crystal	system	theory	remark	result
gaseous WCp(CO)2	name: dicarbonyl(cyclopentadienyl)tungsten	G0W0@ωB97X-D3(BJ)//ωB97X-D3(BJ)	not checked against measurements; a ground state's spin is unsure	binding energy of occupied level 25 (counted from the highest, with levels of like energy grouped) 23.2 eV; binding energy of occupied level 26 (counted from the highest, with levels of like energy grouped) 27.7 eV; binding energy of occupied level 27 (counted from the highest, with levels of like energy grouped) 33.5 eV
gaseous Ru(acac)(CO)2	name: (acetylacetonato)dicarbonylruthenium	G0W0@ωB97X-D3(BJ)//ωB97X-D3(BJ)	not checked against measurements	binding energy of occupied level 25 (counted from the highest, with levels of like energy grouped) 18.6 eV; binding energy of occupied level 26 (counted from the highest, with levels of like energy grouped) 18.9 eV; binding energy of occupied level 27 (counted from the highest, with levels of like energy grouped) 19.4 eV; binding energy of occupied level 28 (counted from the highest, with levels of like energy grouped) 22.7 eV; binding energy of occupied level 29 (counted from the highest, with levels of like energy grouped) 24.0 eV; binding energy of occupied level 30 (counted from the highest, with levels of like energy grouped) 24.7 eV
gaseous Ru(EtCp)Me(CO)2	name: dicarbonyl(ethylcyclopentadienyl)(methyl)ruthenium	G0W0@ωB97X-D3(BJ)//ωB97X-D3(BJ)	not checked against measurements	binding energy of occupied level 25 (counted from the highest, with levels of like energy grouped) 25.0 eV; binding energy of occupied level 26 (counted from the highest, with levels of like energy grouped) 27.4 eV; binding energy of occupied level 27 (counted from the highest, with levels of like energy grouped) 34.0 eV
gaseous CoCp(C2Me2)(CO)	name: (2-butyne)(carbonyl)(cyclopentadienyl)cobalt	G0W0@ωB97X-D3(BJ)//ωB97X-D3(BJ)	not checked against measurements	binding energy of occupied level 25 (counted from the highest, with levels of like energy grouped) 34.0 eV
gaseous Cr(acac)2	name: bis(acetylacetonato)chromium	G0W0@ωB97X-D3(BJ)//ωB97X-D3(BJ)	not checked against measurements	binding energy of occupied level 25 (counted from the highest, with levels of like energy grouped) 16.3 eV; binding energy of occupied level 26 (counted from the highest, with levels of like energy grouped) 17.1 eV; binding energy of occupied level 27 (counted from the highest, with levels of like energy grouped) 17.9 eV; binding energy of occupied level 28 (counted from the highest, with levels of like energy grouped) 19.1 eV; binding energy of occupied level 29 (counted from the highest, with levels of like energy grouped) 22.5 eV; binding energy of occupied level 30 (counted from the highest, with levels of like energy grouped) 23.8 eV
gaseous Co(EtCp)(OH)	name: (ethylcyclopentadienyl)(hydroxo)cobalt	G0W0@ωB97X-D3(BJ)//ωB97X-D3(BJ)	not checked against measurements	binding energy of occupied level 25 (counted from the highest, with levels of like energy grouped) 14.8 eV; binding energy of occupied level 26 (counted from the highest, with levels of like energy grouped) 14.8 eV; binding energy of occupied level 27 (counted from the highest, with levels of like energy grouped) 15.5 eV; binding energy of occupied level 28 (counted from the highest, with levels of like energy grouped) 15.6 eV; binding energy of occupied level 29 (counted from the highest, with levels of like energy grouped) 15.7 eV; binding energy of occupied level 30 (counted from the highest, with levels of like energy grouped) 17.0 eV
gaseous Ru(acac)2(CO)	name: bis(acetylacetonato)(carbonyl)ruthenium	G0W0@ωB97X-D3(BJ)//ωB97X-D3(BJ)	not checked against measurements	binding energy of occupied level 25 (counted from the highest, with levels of like energy grouped) 16.4 eV; binding energy of occupied level 26 (counted from the highest, with levels of like energy grouped) 17.1 eV; binding energy of occupied level 27 (counted from the highest, with levels of like energy grouped) 17.9 eV; binding energy of occupied level 28 (counted from the highest, with levels of like energy grouped) 18.2 eV; binding energy of occupied level 29 (counted from the highest, with levels of like energy grouped) 19.2 eV; binding energy of occupied level 30 (counted from the highest, with levels of like energy grouped) 22.5 eV
gaseous MoF5(NiPr2)	name: (diisopropylamido)pentafluoromolybdenum	G0W0@ωB97X-D3(BJ)//ωB97X-D3(BJ)	not checked against measurements	binding energy of occupied level 25 (counted from the highest, with levels of like energy grouped) 24.2 eV; binding energy of occupied level 26 (counted from the highest, with levels of like energy grouped) 25.9 eV; binding energy of occupied level 27 (counted from the highest, with levels of like energy grouped) 28.9 eV; binding energy of occupied level 28 (counted from the highest, with levels of like energy grouped) 35.1 eV; binding energy of occupied level 29 (counted from the highest, with levels of like energy grouped) 36.1 eV
gaseous Mn(OH)(hfac)	name: (hexafluoroacetylacetonato)(hydroxo)manganese	G0W0@ωB97X-D3(BJ)//ωB97X-D3(BJ)	not checked against measurements	binding energy of occupied level 25 (counted from the highest, with levels of like energy grouped) 17.3 eV; binding energy of occupied level 26 (counted from the highest, with levels of like energy grouped) 17.3 eV; binding energy of occupied level 27 (counted from the highest, with levels of like energy grouped) 17.8 eV; binding energy of occupied level 28 (counted from the highest, with levels of like energy grouped) 18.8 eV; binding energy of occupied level 29 (counted from the highest, with levels of like energy grouped) 18.9 eV; binding energy of occupied level 30 (counted from the highest, with levels of like energy grouped) 18.9 eV
gaseous HfCl3(acac)	name: (acetylacetonato)trichlorohafnium	G0W0@ωB97X-D3(BJ)//ωB97X-D3(BJ)	not checked against measurements	binding energy of occupied level 25 (counted from the highest, with levels of like energy grouped) 24.1 eV; binding energy of occupied level 26 (counted from the highest, with levels of like energy grouped) 24.9 eV; binding energy of occupied level 27 (counted from the highest, with levels of like energy grouped) 25.7 eV; binding energy of occupied level 28 (counted from the highest, with levels of like energy grouped) 32.6 eV
gaseous Ti(NEt2)4	name: tetrakis(diethylamido)titanium	G0W0@ωB97X-D3(BJ)//ωB97X-D3(BJ)	not checked against measurements	binding energy of occupied level 25 (counted from the highest, with levels of like energy grouped) 26.7 eV